First-principles data

formula & space group & case & theory & remark & result & observed \\
\hline
Fe$_5$CoPt$_4$ (110) & Pmmm & t$_{film}$ = 6.5 Å & vdW-DF2 & - & DOS within ~0.2 eV of E$_F$ 1.077 states/eV per atom; spin polarisation in the vicinity of the Fermi level -51.14 %; maximum local spin moment 2.892 μ_B & - \\
CaNiGe (100) & P4/nmm & t$_{film}$ = 8.3 Å & SCAN+rVV10 & - & DOS within ~0.2 eV of E$_F$ 0.646 states/eV per atom & - \\
V3W2Mo3 & Immm & (100) surface, 4.6 Å film & vdW-DF3-opt2 & - & DOS within ~0.2 eV of E$_F$ 1.279 states/eV per atom & - \\
NbAuAl & I4mm & - & HSE06 & - & DOS within ~0.2 eV of E$_F$ 0.449 states/eV per atom; average v$_F$ 4.723 10⁵ m/s & - \\
AgIn & - & thin film exposing the (100) face, thickness t ≈ 13 Å (ordered-cell indices), Al substitution at the outermost In sites & HSE06 & doubtful & DOS within ~0.2 eV of E$_F$ 0.245 states/eV per atom & - \\
Ti2MoNi & P4/mmm & (110) surface, 4.4 Å film & HSE06 & - & DOS within ~0.2 eV of E$_F$ 0.707 states/eV per atom & - \\
ZrPdIn$_2$ (110) & Cmcm & t$_{film}$ = 8.1 Å & r2SCAN+rVV10 & - & DOS within ~0.2 eV of E$_F$ 0.497 states/eV per atom & - \\
HfSbTe$_4$ & C2/m & isolated sheet, 1L nanosheet & HSE03 & - & DOS within ~0.2 eV of E$_F$ 0.345 states/eV per atom & - \\
TiRu5Si4 & P4/mmm & - & HISS & - & DOS within ~0.2 eV of E$_F$ 0.128 states/eV per atom & - \\
MgY$_5$Sc$_4$ & P4/mmm & - & WC & - & DOS within ~0.2 eV of E$_F$ 1.599 states/eV per atom & - \\
LaZrNbN$_3$ (100) & P2$_1$/m & t$_{film}$ = 11.2 Å & HSE06 & - & DOS within ~0.2 eV of E$_F$ 0.301 states/eV per atom & - \\
CaNiGa2 & Cmcm & (001) surface, 10.3 Å film & PBEsol & - & DOS within ~0.2 eV of E$_F$ 0.534 states/eV per atom & - \\
Ni$_3$CuSn$_3$ & Cm & - & HSE06 & - & DOS within ~0.2 eV of E$_F$ 0.365 states/eV per atom & - \\
Fe2Co3Ge & P-3m1 & (10-10) surface, 6.9 Å film & r2SCAN & - & DOS within ~0.2 eV of E$_F$ 0.395 states/eV per atom; spin polarisation in the vicinity of the Fermi level -16.05 %; maximum local spin moment 3.251 μ_B & - \\
BaGaAl (11-20) & P-6m2 & t$_{film}$ = 8.9 Å & r2SCAN+D3(BJ)-ATM & doubtful & DOS within ~0.2 eV of E$_F$ 0.515 states/eV per atom & - \\
Ti$_3$GaN & P4/mbm & - & PBEsol & - & DOS within ~0.2 eV of E$_F$ 0.775 states/eV per atom & - \\
full-Heusler ScPd$_2$Pb (110) & - & t$_{film}$ = 4.7 Å & HSE06 & - & DOS within ~0.2 eV of E$_F$ 0.312 states/eV per atom & - \\
Sc$_3$Te$_2$S$_2$ (110) & C2/m & t$_{film}$ = 10.7 Å & PBEsol & - & DOS within ~0.2 eV of E$_F$ 0.267 states/eV per atom & - \\
Fe2PdNi6 & C2/m & (001) surface, 14.3 Å film & HSE06 & - & DOS within ~0.2 eV of E$_F$ 0.360 states/eV per atom; spin polarisation in the vicinity of the Fermi level -43.54 %; maximum local spin moment 3.452 μ_B & - \\
NbWB & Cmcm & - & PBEsol & - & DOS within ~0.2 eV of E$_F$ 0.323 states/eV per atom; shear modulus (VRH average) 180.9 GPa; isotropic Young's modulus in the Voigt–Reuss–Hill (VRH) scheme 451.0 GPa; Poisson's ratio from the Hill-averaged bulk and shear moduli 0.246; polycrystalline longitudinal elastic wave velocity v$_l$ 6.552 km/s; transverse wave speed c$_T$ in a polycrystalline solid 3.801 km/s & - \\
ScTi$_2$Ru$_3$ & P4/mmm & - & HSE06 & - & DOS within ~0.2 eV of E$_F$ 0.275 states/eV per atom & - \\
RuCuGa2 & P4/mmm & (110) surface, 4.4 Å film & PBEsol & - & DOS within ~0.2 eV of E$_F$ 0.619 states/eV per atom & - \\
Pt$_2$Ag (100) & P2$_1$/m & t$_{film}$ = 8.1 Å & HISS+SOC & - & DOS within ~0.2 eV of E$_F$ 0.595 states/eV per atom & - \\
MgPtSn (10-10) & P-62m & t$_{film}$ = 17.2 Å & r2SCAN+D3(BJ) & doubtful & DOS within ~0.2 eV of E$_F$ 0.320 states/eV per atom & - \\
RhIn4 & P4/mmm & (001) surface, 17.9 Å film & WC & - & DOS within ~0.2 eV of E$_F$ 0.505 states/eV per atom & - \\
MnAu$_2$Ag & I-4m2 & - & HSEsol & - & DOS within ~0.2 eV of E$_F$ 0.285 states/eV per atom; spin polarisation in the vicinity of the Fermi level -16.79 %; maximum local spin moment 4.558 μ_B & - \\
SrCaAuAg & - & thin film exposing the (110) face, ~8 Å thick, outermost Ag replaced by Cu & HISS & - & DOS within ~0.2 eV of E$_F$ 0.562 states/eV per atom & - \\
PuSb & Fm-3m & - & PBEsol & - & DOS within ~0.2 eV of E$_F$ 4.121 states/eV per atom; average v$_F$ 0.679 10⁵ m/s; spin polarisation in the vicinity of the Fermi level 97.59 %; maximum local spin moment 4.999 μ_B & ordered moment = 0.75 μB (NaCl type, for Pu, ferromagnetic phase) \\
Ni$_3$Ge$_2$ (0001) & R-3m & t$_{film}$ = 6.1 Å & r2SCAN+rVV10 & - & DOS within ~0.2 eV of E$_F$ 0.652 states/eV per atom & - \\
Li$_3$OsO$_4$ (010) & C2/m & t$_{film}$ = 5.8 Å & PBEsol & not the ground state & DOS within ~0.2 eV of E$_F$ 0.388 states/eV per atom; spin polarisation in the vicinity of the Fermi level -14.10 % & - \\
ZrIr$_2$In & I4/mmm & - & LDA & - & DOS within ~0.2 eV of E$_F$ 0.254 states/eV per atom; average v$_F$ 8.017 10⁵ m/s & - \\
AgCu2Al4 & I4mm & (100) surface, 6.9 Å film & v2-sregTM & doubtful: the cell's symmetry or starting geometry may have kept it from a lower structure & DOS within ~0.2 eV of E$_F$ 0.380 states/eV per atom & - \\